Calculated properties

B3AlP4 (P-4m2, No. 115), v(P)⁰ defect (next to 2 B), 32-atom cell, from the pure elements
functional: PBEsol+D3(BJ)
remark: doubtful: it includes the strain energy of another functional's geometry
formation energy: 3.1 eV